Simulation summary

ordered Hf$_{0.5}$Ti$_{0.5}$Ge (#38) ((001) in-plane biaxial strain of +3%, no out-of-plane cell relaxation) was studied in DFT-PBEsol, where its average distance from each atom to its closest neighbor equals 2.713 Å, its shortest bond length from Ti to its first coordination sphere equals 2.681 Å and its maximum first-shell Ti–neighbour separation r$_{max}$ equals 3.093 Å.

Hf$_{2}$Al$_{3}$C$_{4}$ (#194) was studied in vdW-DF-cx, where its density of states within about 0.4 eV of the Fermi energy equals 0.101 states/eV per atom.

In experiments on unstrained TiO2 (anatase, I41/amd), the band gap is 3.2 eV (bulk value). anatase (TiO$_{2}$) ((110) in-plane biaxial strain of -2%) was studied in GW (G₀W₀@PBE), where its computed bandgap energy equals 3.49 eV.

CrMoN$_{2}$ (#8) ((100) in-plane biaxial strain of +2.4%) was studied in DFT-PBEsol, where its volume equals 9.2 Å³ per atom.

ordered WS$_{1.5}$Te$_{0.5}$ (#44) ((010) in-plane biaxial strain of +1.2%) was studied in PBE+D3(BJ), where its hole effective mass m$_{h}$* harmonically averaged over directions equals 1.933 m0, its strain energy E$_{s}$ equals 4.229 meV per atom and its mean biaxial stress (tension positive) equals 2.920 GPa.

YHg (#221) ((001) in-plane biaxial strain of -2%) was studied in DFT-r2SCAN, where its density of states within about 0.2 eV of the Fermi energy equals 0.763 states/eV per atom, its ⟨v$_{F}$⟩ equals 4.715 10⁵ m/s, its strain energy E$_{s}$ equals 5.598 meV per atom and its mean biaxial stress (tension positive) equals -1.547 GPa.

Within PBEsol+U, CsLuTi2O6 (Amm2) is found to have a CBM effective mass of 2.49 m0.

Within DFT-r2SCAN, ScPb$_{2}$TaO$_{6}$ (#38) (remark: doubtful) is found to have a CBM effective mass of 0.36 m0.

In the lab, NaNbO3 (Pbcm) shows a formation enthalpy of -1315.9 kJ/mol (298 K). cubic NaNbO$_{3}$ was studied in SevenNet-0 (machine-learned potential), where its E$_{f}$ equals -2.42 eV atom⁻¹.

ordered In$_{0.25}$Sc$_{0.75}$N (#25) was studied in r²SCAN+D3(BJ)-ATM, where its computed bandgap energy equals 1.77 eV.

ordered GaAs$_{0.2}$Sb$_{0.8}$ (#44) was studied in SevenNet-0+D3(BJ) (machine-learned potential), where its E$_{f}$ equals -0.12 eV atom⁻¹.

Within PBE0@PBE, ordered Ge$_{0.5}$Si$_{0.5}$O$_{2}$ (#65) ((001) in-plane biaxial strain of +3%) is found to have a computed E$_{g}$^dir of 5.436 eV.

AlB2-type CrB2 (P6/mmm) (at 8 GPa) was studied in DFT-PBE, where its unscreened plasma frequency along c equals 6.238 eV, its product of resistivity and electron mean free path, averaged over directions equals 6.847 10⁻¹⁶ Ω m², its basal-plane ρλ equals 7.581 10⁻¹⁶ Ω m² and its c-axis resistivity scaling figure of merit (ρ$_{0λ}$) equals 5.737 10⁻¹⁶ Ω m².

Within DFT (LDA), WCrCN (#119) is found to have a magnetic moment of 0.39 μB/atom.

ordered Cd$_{0.75}$Zn$_{0.25}$S (#215) ([001]–[110] shear strain: +3%) was studied in DFT-PBEsol, where its average distance from each atom to its closest neighbor equals 2.404 Å, its shortest bond length from S to its first coordination sphere equals 2.332 Å and its maximum first-shell S–neighbour separation r$_{max}$ equals 2.522 Å.

Re$_{3}$CuZn$_{4}$ (#229) was studied in DFT-PBE, where its E$_{f}$ equals 0.46 eV atom⁻¹.

Within PBE0@PBE, Ca$_{2}$H$_{3}$PO$_{6}$ (#189) is found to have a computed E$_{g}$^dir of 4.189 eV.

Within SevenNet-l3i5 (machine-learned potential), Si (#217) (+3.6% [001] uniaxial strain) is found to have a strain energy E$_{s}$ of 8.410 meV per atom and an axial stress under uniaxial loading (tensile positive) of 3.357 GPa.

MgMnSc$_{4}$Se$_{8}$ (#216) was studied in PET-OMat-S (machine-learned potential), where its lowest zone-center optical phonon frequency (negative if imaginary) equals 63.24 cm^-1.

hexagonal Ge$_{2}$Sb$_{2}$Te$_{5}$ was studied in DFT (LDA), where its volume equals 28.4 Å³ per atom.

Within DFT-PBEsol, CdZnSn$_{2}$O$_{6}$ (#146) (+0.75% [0001] uniaxial strain) is found to have a hole effective mass m$_{h}$* harmonically averaged over directions of 2.410 m0, a strain energy E$_{s}$ of 0.252 meV per atom and an axial stress under uniaxial loading (tensile positive) of 1.067 GPa.

Within DFT-PBEsol, RePdAgIn (#216) (P = 4 GPa) is found to have a total DOS at the Fermi energy of 0.637 states/eV per atom, a ⟨v$_{F}$⟩ of 3.927 10⁵ m/s and a spin polarization near E$_{F}$ of -7.35 %.

TiSSe (#164) (-1% [1$\bar{1}$00] uniaxial strain) was studied in GFN1-xTB (tight binding) (remark: doubtful: it relaxed to a cell whose proportions differ from the given one's by over 8%), where its volume equals 18.1 Å³ per atom.

GeZrO$_{3}$ (#38) was studied in MACE-MPA-0 (machine-learned potential), where its volume equals 14.8 Å³ per atom.